DFT results

When Sn substituting for In (6-fold site) in InSe (indium monoselenide) [#59] (1 in 12) is calculated with r²SCAN+rVV10, the density of electronic states g(E) within roughly 0.4 eV on either side of the Fermi level is 0.154 states/eV per atom. We ran r2SCAN on an isolated sheet of YFBr2 [#71] (4 layers) and found that its CBM depth below vacuum is 3.62 eV. When Sr2MgRhO6 [#87] is calculated with vdW-DF2 (remark: not the ground state; doubtful: a missing or small moment may come from starting with too little spin, or none), the max. atomic spin moment m_s is 0.000 Bohr magnetons. When CoAgCu4 [#99] is calculated with r2SCAN, the cell length a is 2.603 Å, the c is 10.98 Å, the density is 9.394 g/cm^3, the ⟨d_NN⟩ is 2.531 Å and the shortest nearest-neighbor distance is 2.506 Å.